[r²SCAN molecular dynamics] F/Si(100)-(2×1) (two F per dimer, one on each atom), one impact of a neutral 5 eV F atom, straight down the normal, aimed 1.31 Å off the Si atom sitting 2.5 Å below the top and 0.63 Å off the Si atom sitting 3.9 Å below the top, slab at 0 K, depth measured downward from the host's highest atom, negative above (remark: one trajectory, not a mean): depth of the incident particle at 1.2 fs = -3.48 angstrom, depth of the incident particle at 9.9 fs = -2.85 angstrom, depth of the incident particle at 18.5 fs = -2.22 angstrom, depth of the incident particle at 27 fs = -1.59 angstrom, depth of the incident particle at 35.4 fs = -0.96 angstrom, depth of the incident particle at 43.3 fs = -0.32 angstrom
[r²SCAN] amorphous gallium zinc oxide with an atomic Ga:Zn ratio of 2:1, O atom (neighbours Ga at 1.85 Å (which has 4 O), Ga at 1.93 Å (3 O), Zn at 2.08 Å (4 O); 3.7 Å from the defect) at an O vacancy holding one H (charge -1; as H on metal; the missing O was bonded to 2 Ga and 1 Zn; nearest metals Ga at 1.8 Å, Ga at 1.9 Å, Ga at 3.1 Å, Ga at 3.1 Å and Zn at 3.3 Å) (remark: not checked against measurements; a learned potential made the glass; metals trap two of the electrons; without the cell's charged background, about 0.2 eV higher per unit of positive charge; with the core hole its sign may differ): initial-state oxygen 1s core-electron binding energy minus its mean value in the film without defects = 0.18 eV, initial-state ΔBE(O 1s) vs. the same atom without the defect = 0.83 eV
[TASK] near-interface V_O–S defect in the o-Hf₀.₅Zr₀.₅O₂(100)/a-SiO₂ stack, located 0.3 Å inside the orthorhombic Hf₀.₅Zr₀.₅O₂ layer from interface 1 (remark: one site in one model; the passivant doesn't stay bonded at the defect; includes a wider rearrangement of the stack; its depth differs with its charge; the same calculation in HSE06 missed its lab check): thermodynamic transition level (+6/+5) with respect to the valence band maximum of orthorhombic Hf₀.₅Zr₀.₅O₂ = 0.25 eV
[optB88-vdW//rev-vdW-DF2] CHNH* → CH* + NH* on the Si-terminated HfSi(210) surface (b < c < a) (remark: not checked against measurements): reaction energy with each species adsorbed separately = -1.05 eV
[r²SCAN+rVV10] 4H-SiC(0001) slab whose top Si atoms each carry one OH, reaction O-H* + SiH3(NiPr2) → O-SiH3* + HNiPr2 (first ligand exchange), cell cross-section 0.98 nm² parallel to the surface (remark: not checked against measurements; includes a rearrangement after desorption; on the hexagonally stacked one of this polytype's two terraces; the by-product is still bonded): energy required to desorb the gaseous product = -0.25 eV
[r²SCAN] added In atom in a-MoN, relaxed from the largest voids, site-averaged (remark: a learned potential made the glass): Bader charge of In at rest = 0.73 e, Bader volume of In at rest = 16.7 Å3, atomic magnetic moment of In at a local energy minimum = 0 μ_B, shortest In–X distance (X = any atom), relaxed geometry = 2.19 angstrom
[r²SCAN] non-crystalline In₂O₃, O atom (bonded to 4 In; 2.66 Å from the defect) at an O vacancy (charge 0; the missing O was bonded to 4 In; nearest metals In at 2.0 Å, In at 2.2 Å, In at 2.5 Å, In at 2.5 Å and In at 3.4 Å) (remark: such values missed their lab check; a learned potential made the glass; it may ionize in a larger cell): ¹⁷O NMR quadrupolar coupling parameter C_Q = -1.71 MHz, asymmetry parameter η of the electric field gradient tensor = 0.70
[GGA-PBEsol] hydroxylated α-Al₂O₃(0001) (15.3 bridging OH/nm²), band of the torsion of OH bonded to Mo (mixed with the bend of OH bonded to two Al; antisymmetric Al-O stretch of OH bonded to two Al; one mode per cell) at the reacting site after the step O-MoF5* + H2O → O-MoF4(OH)* + HF (earlier: MoF6 binds at O-H and loses F as HF), cell covering 1.4 square nanometres (remark: not checked against measurements; the product may have lower forms; less sure, as it couples to atoms that were held): I_IR per cell (E ⊥ surface) = 0.9 km/mol
[CCSD(T)//ωB97X-D3(BJ)] gas-phase proton-transfer reaction SiF₄ + (CH₃)₃CNH₂ → SiF₃NHC(CH₃)₃ + HF: heat of reaction ΔH at 298 K = 65.7 kJ mol⁻¹
[rev-vdW-DF2 on r²SCAN+rVV10 geometries] one C atom on free-standing monolayer 1H-MoS2 with one S vacancy in the upper face (remark: r2SCAN+rVV10 missed the one such barrier measured; bonds of the sheet break open; new bonds form within the sheet; a lower site may be missing; only between two bound sites, not for getting free; partly strain, at r2SCAN+rVV10's lattice constant): barrier to pass through the sheet from where it lands, from above = 4.32 eV, penetration barrier from the landing site, approaching from below = 0.80 eV
[ωB97M-V/SMD//B3LYP-D4] NH₃-aided aqueous reaction of water with the SiGe model cluster SiH(OH)₂-GeH₃ that breaks the Si–Ge bond, explicit solvation by 3 further H2O, 1 mol dm⁻³ etchant, by an associative mechanism (remark: this method missed its lab check; ωB97M-V's barriers for Ge and SiGe are far above those from measured etch rates): Gibbs free energy barrier at 25 °C (largest rise from the reactants or any preceding minimum) = 52.9 kJ mol⁻¹, log10 of the Eyring rate constant per bond (s⁻¹) at 25 °C and 1 M etchant = 3.5, log_10 of the per-bond second-order Eyring rate constant (M⁻¹ s⁻¹) at 25 °C in the dilute limit = 3.5
[r²SCAN+rVV10//rev-vdW-DF2] SiH₃N(CH₃)₂* → SiH₂N(CH₃)₂* + H* on CoSi₂(111), Si-terminated, 6.3 CH₂CHCH₂ nm⁻² precoverage, 1.12 nm² of surface per periodic cell (remark: the same calculation in rev-vdW-DF2 missed its lab check on clean surfaces' barriers; the surface itself rearranges; the search may have missed a lower arrangement of the layer; no saddle, and the path may rise further): maximum energy along the proposed reaction path, relative to the adsorbed reactant = 1.92 eV, E_a,app along the proposed path (gas-phase reactant as reference) = 1.52 eV
[r²SCAN on r²SCAN+rVV10 geometries] amorphous HfO2 with 6.7 OH per nm², O atom (in C6H17HfN2O; bonded to H and Hf; donating an H bond to O) of the adsorbed product of the step O-Hf(NEtMe)3* + H2O → O-Hf(NEtMe)2(OH)* + HNEtMe (earlier: Hf(NEtMe)4 binds at O-H and loses NEtMe as HNEtMe), coverage 0.84 per nm² (remark: one small patch, and a learned potential made the glass; the product may have lower forms): ground-state q_Bader(O) = -1.30 e, QTAIM charge of O in the presence of the core hole, including the hole's charge = -0.78 e, extra electrons in the adsorbate's Bader volumes with the core hole relative to the ground state (overestimate of charge transfer) = 0.17
[r²SCAN+rVV10//rev-vdW-DF2] OH on CH₂CHCHCH₂-precovered Mo(110) (1.8 CH₂CHCHCH₂/nm²), 1.12 nm² of surface per periodic cell (remark: the same calculation in rev-vdW-DF2 missed its lab check on clean surfaces; the layer has a lower arrangement that the search missed): formation energy referenced to gas-phase H₂O and H₂ = -1.49 eV, E_ads − E_ads(clean surface), positive if weaker = 0.07 eV
[r²SCAN+rVV10 + harmonic transition-state theory on rescaled r²SCAN geometries and vibrations] Al3 Ni2 (space group P3̄m1), B diffusing interstitially, ground state B_Ni with the Ni atom pushed out, fast direction lying in (001), p(B₂H₆) = p(H₂) = 1 bar, infinite dilution, compound formation suppressed (remark: not checked against measurements; the lowest interstitial has a host atom off its site, which may take a high barrier to reach; in the undisturbed crystal it would dissolve less, bind to vacancies more strongly and perhaps move faster; reaching this path from the most stable site may cost more; beyond the dilute limit, so only a formal value): log₁₀[Φ/(atoms m⁻¹ s⁻¹)] at 800 °C = 17.0
[CCSD(T)//ωB97X-D3(BJ)] gas-phase ion-pair formation e⁻ + SnMe2(NMe2) → SnMe2⁻ + NMe2⁺ (rearranged) + e⁻ (remark: not checked against measurements): 0 K thermochemical threshold energy = 6.59 eV
[r²SCAN] ordered Hf₀.₅Zr₀.₅O₂ (space group Pc), defect pair of a substitutional W impurity at the Hf site and a substitutional Y impurity at the Hf site, ordered alloy, ground-state structure in each charge state (remark: not checked against measurements): V_rel (q = 0) = 3.1 Å3
[TASK on r²SCAN+rVV10 geometries] 2H-MoSe₂ (P63/mmc) with 6.25% of the Se atoms replaced by F (2.0×10²¹ cm⁻³), bulk van der Waals crystal, ordered neutral dopants, lattice fixed at undoped-host r2SCAN+rVV10 values, m (Cs) site, without spin-orbit coupling (remark: not checked against measurements; another form is close in energy, and other methods may prefer it): doping-induced shift of the lowest majority-spin CBM sublevel = -0.204 eV, share of spectral weight held by the lowest level resulting from the splitting of the majority-spin CBM = 13 %, doping-induced shift of the second-lowest sublevel of the split conduction band edge (majority spin) = -0.044 eV, majority-spin spectral weight of the second-lowest split conduction-band-edge level = 23 %, majority-spin doping-induced shift of the third-lowest split conduction band edge level = 0.050 eV, majority-spin spectral weight of the third-lowest split conduction-band-edge level = 22 %
[HISS] zinc-blende GaAs (space group F4̄3m), substitutional Cu impurity at the Ga site, total magnetic moment 2 μB for q = 0 and 1 μB for q = -1 (remark: such barriers missed their lab check, and real ones can be far lower): E_b (Marcus), hole capture, q = -1 = 0.05 eV
[RPBE//rev-vdW-DF2] dissociation of adsorbed CHCF₂ into adsorbed CCF₂ and H on Ir(100) (remark: not checked against measurements): reaction energy with each species adsorbed separately = -0.31 eV
[HSE06 on r²SCAN geometries] amorphous In-Zn oxide (In:Zn = 1:3), Zn atom (bonded to 4 O; 3.94 Å from the defect) at interstitial H (charge -1; as H on metal; nearest metals Zn at 1.6 Å, Zn at 1.7 Å, In at 3.0 Å, Zn at 3.0 Å and In at 3.1 Å) (remark: such values missed their lab check; a learned potential made the glass; the structure isn't a minimum in HSE06; usually not the lowest form at this charge): ⁶⁷Zn quadrupolar coupling constant C_Q = 17.7 MHz
[HSE06 on r²SCAN geometries] amorphous multicomponent oxide with In, Ga and Zn cations in a mole ratio of 3:1:1, In atom (bonded to 5 O; 2.36 Å from the defect) at an O vacancy holding two H (charge +2; as one H on metal and a hydroxyl; the missing O was bonded to 3 In and 1 Zn; nearest metals In at 2.1 Å, In at 2.2 Å, Zn at 2.7 Å, In at 2.7 Å and Zn at 2.9 Å) (remark: such values missed their lab check, which had only other elements; a learned potential made the glass): ¹¹⁵In nuclear quadrupole coupling constant (C_Q) = -293 MHz
[RPBE on rescaled rev-vdW-DF2 geometries] outward oxygen transport at the (100)-oriented palladium surface, 1.6 O atoms/nm², from the lowest-energy site at a depth of 2.15–4.3 Å to the lowest-energy site within 2.15 Å below the surface (remark: not checked against measurements; not the effective barrier, as the route passes a lower minimum that would trap the atom): transition-state energy relative to the initial state, excluding zero-point energy = 0.73 eV
[rev-vdW-DF2] BCl₃ on an initially clean (100) surface of ZrN, intact molecule, surface coverage 0.73 nm^-2 (remark: the same calculation in r2SCAN+rVV10 missed its lab check): adsorption energy E_ads (negative = exothermic) = -2.74 eV